formula & case & method & remark & result \\
\hline
reaction of GaCl₂(H₂O)–OGa(OH)₂(H₂O) (model compound for Ga₂O₃) with HF and the H₃O⁺ ion that cleaves the Ga–O linkage in water & with 3 extra waters treated explicitly, 1 mol L⁻¹ preassembled etchant, metal first coordinates the incoming group & ωB97M-V/SMD//B3LYP-D4 & this method missed its lab check; rough, as its top isn't a saddle; the metal has fewer neighbors than in many solids, so may react far more easily than its film; the metal may hold too few waters; ωB97M-V's barriers on metals are below measured ones; forms with a further bridge, which can be much lower, were left out & Gibbs energy of activation at 25 °C taken as the largest increase from the reactants or any preceding minimum 23.5 kJ mol⁻¹; log10 of the per-bond transition state theory rate in s⁻¹ at 25 °C with 1 M preformed etchant complex 8.7 \\
a-InGaZnO₄ surface at a coverage of 6.9 OH/nm² & band of the skeletal bend at Ga bonded to five O (mixed with the bend of OH bonded to Ga and In; Ga-O stretch of O bonded to two Ga and Zn; one mode per cell) at the reacting site after the step O-GaMe2* + H2O → O-GaMe(OH)* + CH4 (earlier: GaMe3 binds at O-H and loses Me as CH4), simulation cell of 1.2 nm² & rev-vdW-DF2 & such values missed their lab check in r2SCAN+rVV10; one small patch, and a learned potential made the glass; the product may have lower forms & harmonic frequency 751 cm^-1 \\